Computed values

Compound, Symmetry, Method, Result
CsHgAsS3, P2_1/c, r2SCAN+rVV10, mean onsite force constant of the cesium atoms 23 N/m; mean onsite force constant of the mercury atoms 80 N/m; mean onsite force constant of the arsenic atoms 202 N/m; mean onsite force constant of the sulfur atoms 111 N/m
Pt2AuS4, P2/m, r²SCAN, mean onsite force constant of the platinum atoms 303 N/m; mean onsite force constant of the gold atoms 54 N/m; mean onsite force constant of the sulfur atoms 178 N/m
BaPd2As2, I4/mmm, r²SCAN, mean onsite force constant of the barium atoms 79 N/m; mean onsite force constant of the palladium atoms 84 N/m; mean onsite force constant of the arsenic atoms 103 N/m
BaAgSb, P6_3/mmc, r2SCAN+rVV10, mean onsite force constant of the barium atoms 57 N/m; mean onsite force constant of the silver atoms 58 N/m; mean onsite force constant of the antimony atoms 92 N/m
TiMnIrGe, F-43m, r²SCAN, mean onsite force constant of the titanium atoms 216 N/m; mean onsite force constant of the manganese atoms 184 N/m; mean onsite force constant of the iridium atoms 249 N/m; mean onsite force constant of the germanium atoms 171 N/m
K3(CO3)F, R-3c, r²SCAN, mean onsite force constant of the potassium atoms 49 N/m; mean onsite force constant of the carbon atoms 845 N/m; mean onsite force constant of the oxygen atoms 348 N/m; mean onsite force constant of the fluorine atoms 61 N/m
MgInCrO4, P4_122, r2SCAN+U, mean onsite force constant of the magnesium atoms 173 N/m; mean onsite force constant of the indium atoms 300 N/m; mean onsite force constant of the chromium atoms 363 N/m; mean onsite force constant of the oxygen atoms 210 N/m
BaBOF3, P2_1/c, r²SCAN, mean onsite force constant of the barium atoms 101 N/m; mean onsite force constant of the boron atoms 542 N/m; mean onsite force constant of the oxygen atoms 439 N/m; mean onsite force constant of the fluorine atoms 144 N/m
Lu2Ge2O7, P4_12_12, r²SCAN, mean onsite force constant of the lutetium atoms 247 N/m; mean onsite force constant of the germanium atoms 582 N/m; mean onsite force constant of the oxygen atoms 259 N/m
NbS3-I, -, r2SCAN+rVV10, mean onsite force constant of the niobium atoms 328 N/m; mean onsite force constant of the sulfur atoms 184 N/m
Ba3TlBr, P2_1/m, r2SCAN+rVV10, mean onsite force constant of the barium atoms 37 N/m; mean onsite force constant of the thallium atoms 39 N/m; mean onsite force constant of the bromine atoms 32 N/m
Fr2TcCl6, Fm-3m, r2SCAN+rVV10, mean onsite force constant of the francium atoms 32 N/m; mean onsite force constant of the technetium atoms 291 N/m; mean onsite force constant of the chlorine atoms 79 N/m